{"compound": "Mg2CuAs2O8", "space_group": "#2", "system": "neutral O-site vacancy (V_{O}) (site 1 of 4), 26-atom supercell", "method": "DFT-r2SCAN", "maximum host-atom displacement [Å]": 0.351}
{"compound": "HfTa2C2", "space_group": "#71", "system": "neutral interstitial C (C_{i}), 35-atom supercell", "method": "DFT-r2SCAN", "maximum host-atom displacement [Å]": 0.121}
{"compound": "BaSbAs2", "space_group": "#12", "system": "neutral H interstitial (H_{i}), 32-atom supercell", "method": "DFT-r2SCAN", "maximum host-atom displacement [Å]": 0.310}
{"compound": "YAgAl", "space_group": "#187", "system": "neutral Y antisite on the Ag site (Y_{Ag}), 36-atom supercell", "method": "DFT-r2SCAN", "maximum host-atom displacement [Å]": 0.565}
{"compound": "SrZn", "space_group": "#62", "system": "neutral C interstitial (C_{i}), 32-atom supercell", "method": "DFT-r2SCAN", "maximum host-atom displacement [Å]": 0.434}
{"compound": "Fe9PtPdNi", "space_group": "#38", "system": "neutral H interstitial (H_{i}), 24-atom supercell", "method": "DFT-PBEsol", "maximum host-atom displacement [Å]": 0.062}
{"compound": "ordered Sn0.5Ge0.5", "space_group": "#115", "system": "neutral Cu interstitial (Cu_{i}), 32-atom supercell", "method": "DFT-r2SCAN", "maximum host-atom displacement [Å]": 0.102}
{"compound": "TlMnAsI6", "space_group": "#149", "system": "neutral interstitial I (I_{i}), 27-atom supercell", "method": "DFT-PBEsol", "maximum host-atom displacement [Å]": 2.141}
{"compound": "Cr4BiSe8", "space_group": "R-3m", "system": "neutral B interstitial, 26-atom cell", "method": "DFT-r2SCAN", "maximum host-atom displacement [Å]": 0.396}
{"compound": "Nb2Ru3Ni3Al4", "space_group": "#1", "system": "neutral Ru antisite on the Ni site (Ru_{Ni}) (site 2 of 3), 36-atom supercell", "method": "DFT-r2SCAN", "maximum host-atom displacement [Å]": 0.085}
{"compound": "Sc2TiNi9", "space_group": "#123", "system": "neutral B interstitial (B_{i}), 48-atom supercell", "method": "DFT-r2SCAN", "maximum host-atom displacement [Å]": 0.137}
{"compound": "Pt3Au2", "space_group": "#164", "system": "neutral C interstitial (C_{i}), 35-atom supercell", "method": "DFT-r2SCAN", "maximum host-atom displacement [Å]": 0.073}
{"compound": "copper indium ditelluride", "space_group": "#31", "system": "neutral interstitial Cu (Cu_{i}), 32-atom supercell", "method": "DFT-r2SCAN", "maximum host-atom displacement [Å]": 0.162}
{"compound": "BaFeRhP2", "space_group": "I-4m2", "system": "neutral Ba vacancy, 25-atom cell", "method": "DFT-r2SCAN", "maximum host-atom displacement [Å]": 0.227}
{"compound": "Al5P2Sb3", "space_group": "I-4m2", "system": "neutral Cu interstitial, 50-atom cell", "method": "DFT-r2SCAN", "maximum host-atom displacement [Å]": 0.121}
{"compound": "ScPd5In2", "space_group": "#139", "system": "neutral N interstitial (N_{i}), 32-atom supercell", "method": "DFT-r2SCAN", "maximum host-atom displacement [Å]": 0.187}
{"compound": "RbTlC2O6", "space_group": "R-3", "system": "neutral He interstitial, 40-atom cell", "method": "DFT-r2SCAN", "maximum host-atom displacement [Å]": 0.091}
{"compound": "Cs2KMoF6", "space_group": "#225", "system": "neutral interstitial Cs (Cs_{i}), 30-atom supercell", "method": "DFT-r2SCAN", "maximum host-atom displacement [Å]": 0.703}
{"compound": "Ni7Al", "space_group": "#225", "system": "neutral B interstitial (B_{i}), 32-atom supercell", "method": "DFT-r2SCAN", "maximum host-atom displacement [Å]": 0.334}
{"compound": "ordered PbS0.5Se0.5", "space_group": "#8", "system": "neutral H interstitial (H_{i}), 36-atom supercell", "method": "DFT-r2SCAN", "maximum host-atom displacement [Å]": 0.299}
{"compound": "MgNiF5", "space_group": "#15", "system": "neutral interstitial Mg (Mg_{i}), 28-atom supercell", "method": "DFT-r2SCAN", "remark": "not the ground state", "maximum host-atom displacement [Å]": 0.541}
{"compound": "Zr2Ti3Al", "space_group": "#190", "system": "neutral interstitial Ti (Ti_{i}), 36-atom supercell", "method": "DFT-r2SCAN", "maximum host-atom displacement [Å]": 0.977}
{"compound": "lanthanum titanium trioxide", "space_group": "#167", "system": "neutral interstitial O (O_{i}), 30-atom supercell", "method": "DFT-PBEsol", "maximum host-atom displacement [Å]": 0.798}
{"compound": "Sr2TaNbO6", "space_group": "#123", "system": "neutral interstitial Ta (Ta_{i}), 30-atom supercell", "method": "DFT-r2SCAN", "maximum host-atom displacement [Å]": 0.589}